DFT results

Formula & System & Theory & Remark & Restoring force acting on the outgoing fragment, t = 9.38 fs [eV/Å] & Restoring force acting on the outgoing fragment, t = 20.16 fs [eV/Å] & Restoring force acting on the outgoing fragment, t = 32.39 fs [eV/Å] & Restoring force acting on the outgoing fragment, t = 45.83 fs [eV/Å] & Restoring force acting on the outgoing fragment, t = 61.88 fs [eV/Å] & Restoring force acting on the outgoing fragment, t = 83.93 fs [eV/Å] \\
\hline
initially bare amorphous InGaZnO4, then modified (O replaced by 2 F: 3.4 per nm²) & recoil ejection of GaF from the surface, kick along the outward normal to the group GaF as a whole with ligands that it shared with its neighbours, which has 2 Ga-O, 2 Ga-F and 1 F-Zn bonds to the surface and whose Ga lies 1.52 Å below the highest atom, 1.16 nm² cell at 0 K, one trajectory after a recoil of 14.89 eV, the departing fragment being the kicked atoms with any ligands that hung on them, less any that have broken away & r²SCAN molecular dynamics & a learned potential made the glass & 7.09 & 5.15 & 3.93 & 3.94 & 4.42 & 3.72 \\